GaAs (110) face with all top gallium sites singly occupied by OH and all top arsenic sites singly occupied by hydrogen, surface O atom (bonded to Ga, and to Hf of the adsorbate; level with the adsorbate-free surface's top heavy atom) beside the adsorbed product of the step O-H* + Hf(NMe2)4 → O-Hf(NMe2)3* + HNMe2, coverage 0.74 per nm²
functional: HSE06 ΔSCF on r2SCAN+rVV10 geometries
remark: its lab check passed, but had no case like this; the surface is metastable, as it has a lower form; the product may have lower forms
O 1s BE (vs. E_vac of the adsorbate-free surface, one-point calibration to experiment): 534.30 eV

elementary step *Al(CH3CH(CH2)CH3)2Cl → *Al(CH3CH(CH2)CH3)Cl + *CH3CH(CH2)CH3 over the Al–Sc-terminated Al3Sc (111) facet
functional: harmonic transition-state theory on optB88-vdW//rev-vdW-DF2
remark: the same calculation in rev-vdW-DF2 missed its lab check on barriers
log10 of the forward rate constant in s⁻¹ at 200 °C: 6.0
log10 of the forward rate constant in s⁻¹ at 300 °C: 7.2
log10 of the forward rate constant in s⁻¹ at 400 °C: 8.0
base-10 logarithm of the per-site reverse rate constant in s⁻¹ at 300 °C and unit coverages: 7.3
common logarithm of the reaction probability per molecule striking the surface from the gas at 300 °C: 0.0

clean (110) surface of tungsten, Si2Cl6 adsorbed on a full inhibitor layer of aniline (bound by aniline → C6H6N* + ½ H2; 2.0 per nm²), less one molecule per cell,, 1.48 nm² cell
functional: transition-state theory on optB88-vdW//r2SCAN+rVV10
remark: not checked against measurements; a better pose may have been missed; with estimated vibrations
Arrhenius activation energy of molecular desorption at 400 °C: 0.73 eV
log10 of the rate constant for non-dissociative desorption in s⁻¹ at 250 °C: 9.8
log10 of the rate constant for non-dissociative desorption in s⁻¹ at 400 °C: 11.4
log10 of the rate constant for non-dissociative desorption in s⁻¹ at 550 °C: 12.4

gaseous Ti(NMe2)2(OH), name: bis(dimethylamido)(hydroxo)titanium
functional: ωB97X-D3(BJ)
zero-point energy EZP: 4.799 eV

wurtzite Al0.75Sc0.25N with Zn on 2.08% of the cation sites and O on 2.08% of the anion sites, stress-free, one quasi-random Al35Sc12ZnN47O cell
functional: r2SCAN+rVV10
remark: not checked against measurements
unit-cell parameter a: 3.219 Å
cell length c: 5.013 Å

amorphous In-Ga oxide (In:Ga = 1:5), O atom (bonded to 3 Ga; 3.48 Å from the defect) at an O vacancy holding one H (charge +1; as H on metal; the missing O was bonded to 3 Ga; nearest metals Ga at 1.8 Å, Ga at 2.2 Å, Ga at 2.3 Å, Ga at 2.8 Å and Ga at 3.4 Å)
functional: HSE06 on r2SCAN geometries
remark: such values missed their lab check; a learned potential made the glass
nuclear quadrupole coupling constant C_Q of ¹⁷O: 5.23 MHz

zinc-blende Si0.5Ge0.5, manganese atom occupying a silicon lattice site (MnSi), an ordered alloy, in its lowest form at each charge
functional: hybrid DFT (HSE06)
remark: not checked against measurements
ε(1-/0) − Ev: 0.39 eV
pressure derivative of the (0/-1) level position above the valence-band maximum: 3 meV/GPa
∂(E_CBM − ε(0/-1))/∂P: -21 meV/GPa

amorphous SiO2 with 4.1 OH/nm², reaction O-[C6H12BO2]* + MoCl5 → O-MoCl4* + [C6H12BO2]Cl at a full inhibitor layer of pinacolborane (bound by HBpin + H* → BC6H12O2* + H2; 2.8 per nm²), less one molecule per cell,, 1.45 nm² cell, gas at 10 Pa
functional: transition-state theory on rev-vdW-DF2//r2SCAN+rVV10
remark: not checked against measurements; one patch of a glass that a learned potential made; the slab has a lower form; with estimated vibrations
log10(k/s⁻¹) from the adsorbed state at 400 °C: -1.3

clean C54-TiSi2(001) surface, reaction Ru(tmm)(CO)3 → Ru(tmm)(CO)2* + CO* (Ru(tmm)(CO)3 = tricarbonyl(trimethylenemethane)ruthenium) at a full inhibitor layer of acetylacetone (enol) (bound by Hacac → C5H7O2* + H*; 2.6 per nm²), less one molecule per cell,, 1.57 nm² cell
functional: rev-vdW-DF2//r2SCAN+rVV10
remark: not checked against measurements; other bonds change too; the inhibitors move aside, over an unknown barrier; the slab has a lower form
reaction energy with the products still adsorbed, referenced to the separated reactants: -2.04 eV

Te vacancy filled by NO in a freestanding 2H-MoTe2 monolayer
functional: hybrid DFT (HSE06)
remark: not checked against measurements
formation energy when neutral (from N2 gas, O2 gas and solid Te): 0.84 eV

gas-phase reaction Rh(EtCp)(C2H4)2 → Rh(EtCp)(C2H4) + C2H4
functional: PBE0-D3(BJ)
remark: not checked against measurements
bond dissociation enthalpy at 298 K: 170.2 kJ/mol
reaction entropy at 298 K and 1 bar: 172 J/(mol K)

(111)-oriented CoSi2 with a bare surface ending in the atomic planes Si, Co, Si, O atom (bonded to H and C, and to Si of the surface) of intact adsorbed CF3COOH, coverage 0.91 per nm²
functional: RPBE ΔSCF on r2SCAN+rVV10 geometries
remark: not checked against measurements; at best metastable, as a reacted form is lower
O 1s CLS with the bare substrate's work function added, vs. gaseous CF3COOH (O site bonded to H and C): -2.55 eV